When the reaction Ru(chd)* + O* → Ru* + cyclo[CH(O)CH2CH2CHCHCH]* on Ru(0001) (chd: 1,3-cyclohexadiene) is calculated with r2SCAN+rVV10//rev-vdW-DF2 (remark: this method puts whole depositions too far uphill), the reaction energy at infinite separation of the adsorbed species is 0.73 eV.